DFT results

Compound  Space group  System  Method  Remark  Result
Hg₂GeSe₄  I-4, #82  temperature: 300, mass of: Hg, mass: 112.4  Boltzmann equation in r2SCAN+rVV10, with Hg's mass set to 112.4  -  share of κ_lat due to interband phonon tunnelling at 300 K (r2SCAN, Boltzmann equation, mass substitution on one element) 6.50 %; four-phonon contribution to the total scattering rate of heat-carrying phonons at 300 K with one element's mass modified (BTE, r2SCAN) 18.1 %; mean free path above which phonons carry half of the heat at 300 K (Boltzmann transport equation, r²SCAN, altered mass for one element) 46.5 nm; r2SCAN phonon thermal conductivity in the a direction at 300 K from Boltzmann transport theory with one element's mass artificially altered 1.62 W/m-K; b-axis lattice thermal conductivity at 300 K (BTE, r2SCAN) with the atomic mass of one element changed 1.62 W/m-K; c-axis lattice thermal conductivity at 300 K from the Boltzmann transport equation in r2SCAN with the atomic mass of one element altered 1.09 W/m-K
Nd3GaO6  Cmc21  -  DD-RSH-CAM  4f levels left out  theoretical E_g^dir − E_g (DD-RSH-CAM) 0.15 eV
Sc₃PbB  Pm-3m, #221  -  r2SCAN+rVV10  -  bulk modulus B_0 86 GPa
MgAl2SiN4  Pmn21  -  r2SCAN meta-GGA  without LO-TO splitting  top zone-centre optical mode 890 1/cm
SnTe₂ (tin ditelluride)  P-3m1, #164  -  r2SCAN meta-GGA  -  intermediate-to-maximum principal plasma frequency ratio 0.84; solar absorptance of a flat surface 26 %; daylight transmittance at a film thickness of 10 nm 38 %; −ε_1/ε_2 at 633 nm 1.95; reflectivity at 633 nm 83 %; reflectivity difference ΔR between polarisations at λ = 633 nm 7 points
TlNbO₄  P2/c, #13  -  r2SCAN meta-GGA  -  atomic volume 12.8 Å^3/atom
Al₂Si₂O₇  C2/c, #15  -  r2SCAN+U  -  G 88 GPa; Young's modulus 220 GPa
La₂ReO₅ (101)  I4/m, #87  -  r2SCAN+rVV10  -  surface energy γ 1.16 J m⁻²
ordered Mn₂Ga₀.₅Al₂.₅  P4/mmm, #123  -  r2SCAN meta-GGA  -  largest atom-resolved magnetic moment 3.19 Bohr magnetons; μ_0M_s 0.00 T; magnitude of the spin polarisation of the Fermi-level density of states 0.00 %; min(E_non-FM) − E_FM -29 meV per magnetic atom
Sc₅Al₃  C2/m, #12  -  r2SCAN meta-GGA  -  theoretical density 2.90 g/cc; decomposition energy (negative if stable) 54 meV per atom; crystal binding energy relative to isolated atoms 4.21 eV atom⁻¹; electronic DOS g(E_F) 1.04 per eV per atom
Ba₂Bi₂O₅  P2₁/c, #14  -  a fit to the RPA's screening (on r2SCAN's bands)  -  screening parameter μ 1.31 Å⁻¹
Cu₂NiO₃  Pmmn, #59  -  r2SCAN meta-GGA  -  formation energy per atom -0.86 eV atom⁻¹